The reaction C5H13O2Si* + H2O → C5H14O2Si + OH* at a full inhibitor layer of trimethoxy(propyl)silane (bound by Si(nPr)(OMe)3 → SiC5H13O2* + CH2O* + ½ H2; 2.0 per nm²) on clean (110) facet of Mo (surface cell area 1.54 nm²) was studied in optB88-vdW//r2SCAN+rVV10 (remark: r2SCAN+rVV10 missed its lab check on layers' densities and losses; other bonds change too), where its reaction energy from the separated reactants to the adsorbed products equals -0.72 eV, its reaction energy from the separated reactants to the separated products equals 0.68 eV and its energy required to desorb the gaseous product equals 1.40 eV.
Within r2SCAN on r2SCAN+rVV10 geometries, the reaction Al-O + HCl → Al-Cl + H-O of one molecule with one Al-O bond in Al₂O₃ with an amorphous structure (single site chosen for a low-energy product: bond length 1.76 Å, Al under attack bound to 4 O, departing O bound to 3 Al with angles of 97° and 128° to that bond) (remark: the same calculation in r2SCAN+rVV10 missed its lab check on reaction energies; a learned potential made the glass; other bonds change too; the search is unsure in glasses with a metal; the molecule splits at another bond first; the attacked bond doesn't fully break) is found to have an E(product) − E(empty glass) − E(free molecule) of -0.11 eV.
Within optB88-vdW//rev-vdW-DF2, CH₃C(C)CCH₃(ads) → CH₃C(C)CCH₂(ads) + H(ads) on the Ru(0001) surface (remark: not checked against measurements) is found to have an energy of reaction with all species adsorbed separately of -0.26 eV.
The reaction O-H* + MoOCl4 → O-MoOCl3* + HCl at a full inhibitor layer of ethanol (bound by EtOH + OH* → C2H5O* + H2O; 3.4 per nm²), less one molecule per cell, on amorphous SiO2 with 4.1 OH per nm² (1.45 nm² cell) was studied in ωB97M-V//r2SCAN+rVV10 (remark: not checked against measurements; one patch of a glass that a learned potential made; the slab has a lower form), where its reaction energy from the separated reactants to the adsorbed products equals -0.41 eV.
Within r2SCAN+rVV10//rev-vdW-DF2, MoO₂Cl₂* + SiH₃* → MoO₂Cl* + SiH₃Cl* on tetragonal MoSi₂(112) (Si termination) (remark: this method puts whole depositions too far uphill; the surface itself rearranges) is found to have an energy of reaction with all species adsorbed separately of 0.03 eV.
bond scission in SiH₃SiH₂SiH₂* giving SiH₃SiH₂* and SiH₂* on C49-TiSi₂(021) terminated by Si atoms (lattice constants a < c < b) was studied in rev-vdW-DF2 (remark: not checked against measurements), where its energy of reaction with all species adsorbed separately equals -0.45 eV.
The reaction B-C + H2 → B-H + H-C of one molecule with one B-C bond in amorphous SiBCN with 8% H (modelled as Si28B24N54C8H10) (at one 1.57 Å bond picked as typical, with the attacked B bonded to 2 N and 1 C, and the leaving C to 2 B and 2 Si at angles of 108°, 113° and 114° to the bond) was studied in r2SCAN on r2SCAN+rVV10 geometries (remark: the same calculation in r2SCAN+rVV10 missed its lab check on reaction energies; the glass is a bond-switching model; this glass's gap and easiest reactions may be those of defects), where its E(product) − E(empty glass) − E(free molecule) equals 0.12 eV.
the reaction Ti(C6H6)2* → Ti(cyclo[CCHCHCHCHCH])(C6H6)* + H* on Al-terminated γ-TiAl(110) was studied in r2SCAN+rVV10//rev-vdW-DF2 (remark: this method puts whole depositions too far uphill; the slab's lower magnetic state isn't used), where its energy of reaction with all species adsorbed separately equals -1.24 eV.
surface decomposition of CH₃CNCH₂* to CH₂CNCH₂* + H* on the Al termination of θ-CuAl₂(001) was studied in r2SCAN+rVV10//rev-vdW-DF2 (remark: not checked against measurements; the surface itself rearranges), where its energy of reaction with all species adsorbed separately equals 0.16 eV.
Within r2SCAN+rVV10, the reaction Pb (adatom) + Si (top layer) → Pb (top layer) + Si (adatom) (an adatom's exchange into the top layer) on 2×1-reconstructed clean Si(001) surface at −3.0% biaxial in-plane strain (2.22 nm² supercell) (remark: not checked against measurements) is found to have a reaction energy (ΔE_rxn) of 0.42 eV.
Within RPBE//rev-vdW-DF2, the reaction SiClF₃(a) → SiF₃(a) + Cl(a) on δ-Ni₂Si(100), Ni termination, b < a < c axis convention (remark: not checked against measurements) is found to have an energy of reaction with all species adsorbed separately of -0.71 eV.
the reaction NiCp(NO)* → Ni(Cp)* + NO* on Al/Ni-terminated NiAl(110) was studied in optB88-vdW//rev-vdW-DF2 (remark: this method puts whole depositions too far uphill), where its energy of reaction with all species adsorbed separately equals 0.06 eV.
Within optB88-vdW//rev-vdW-DF2, dissociation of adsorbed Co(CH₂CCH₂) into Co* and CH₂CCH₂* on Co(0001) (remark: this method puts whole depositions too far uphill; the program warned about an electronic state) is found to have an energy of reaction with all species adsorbed separately of 0.18 eV.
the reaction Ti(NH3)CpCl2* → TiCpCl2* + NH3* on N/Ti-terminated TiN(100) was studied in RPBE//rev-vdW-DF2 (remark: this method puts whole depositions too far uphill), where its energy of reaction with all species adsorbed separately equals -0.98 eV.
Within rev-vdW-DF2, the elementary step Mo(HBr)(NH₂)* → Mo(NH₂)* + HBr* on the Mo/N termination of β-Mo₂N(001) (remark: this method puts whole depositions too far uphill) is found to have an energy of reaction with all species adsorbed separately of 0.13 eV.
The reaction N-H* + HfCp2Me2 → N-Hf(C5H5)Me2* + CpH (HfCp2Me2 = bis(cyclopentadienyl)dimethylhafnium) on amorphous Si₃N₄ surface with 4.3 NH₂ nm⁻² and 4.3 NH nm⁻² (surface cell area 1.16 nm²) was studied in optB88-vdW//r2SCAN+rVV10 (remark: not checked against measurements; its edge-sharing tetrahedra may be unusually reactive; one patch of a glass that a learned potential made; the slab has a lower form), where its reaction energy from the separated reactants to the adsorbed products equals -0.15 eV, its reaction energy from the separated reactants to the separated products equals 0.24 eV and its energy required to desorb the gaseous product equals 0.39 eV.
the reaction CH3C(CH)O* + O* → CH3C(C)O* + OH* on Ni(111) was studied in rev-vdW-DF2 (remark: not checked against measurements), where its energy of reaction with all species adsorbed separately equals 0.21 eV.
Within rev-vdW-DF2, the dissociation of adsorbed SiF₂CH₃ into adsorbed SiFCH₃ and F on the Ni/Si-terminated NiSi(111) surface (remark: not checked against measurements) is found to have an energy of reaction with all species adsorbed separately of -0.30 eV.
Within rev-vdW-DF2//r2SCAN+rVV10, the reaction Mo(CO)6 → Mo(CO)5* + CO* at a full inhibitor layer of trimethoxy(propyl)silane (bound by Si(nPr)(OMe)3 → SiC5H13O2* + CH2O* + ½ H2; 2.0 per nm²) on clean (110) facet of W (surface cell area 1.48 nm²) (remark: not checked against measurements; other bonds change too; the inhibitors move aside, over an unknown barrier) is found to have a reaction energy from the separated reactants to the adsorbed products of -1.22 eV.
The reaction H(g) + H* → H2(g) (abstraction by a radical) at a surface P atom on H:GaP(001)-2×2 (one H adsorbed on each dimer, 1.18 nm² slab cell) was studied in RPBE//r2SCAN+rVV10 (remark: not checked against measurements), where its reaction energy from separated reactants to separated products equals -1.32 eV.
Within RPBE//rev-vdW-DF2, the reaction Al(CH3CH(CH2)CH3)2(Cp)* → Al(CH3CH(CH2)CH3)2* + (Cp)* on Al/Ir-terminated IrAl(110) (remark: this method puts whole depositions too far uphill) is found to have an energy of reaction with all species adsorbed separately of -0.10 eV.
the reaction SiBr2I2* → SiBrI2* + Br* on Si-terminated Mo3Si(110) was studied in r2SCAN+rVV10//rev-vdW-DF2 (remark: not checked against measurements), where its energy of reaction with all species adsorbed separately equals -0.44 eV.
the reaction Rh(hfac)(CO)2* → Rh(CO)2* + hfac* on Rh(111) (hfac: hexafluoroacetylacetonate) was studied in r2SCAN+rVV10//rev-vdW-DF2 (remark: this method puts whole depositions too far uphill; the slab's lower magnetic state isn't used), where its energy of reaction with all species adsorbed separately equals 0.09 eV.
Within rev-vdW-DF2, Al(CH₃CH(CH₂)CH₃)Br₂* → AlBr₂* + CH₃CH(CH₂)CH₃* on the Al-terminated Al₃Ta(110) surface (remark: this method puts whole depositions too far uphill) is found to have an energy of reaction with all species adsorbed separately of 0.54 eV.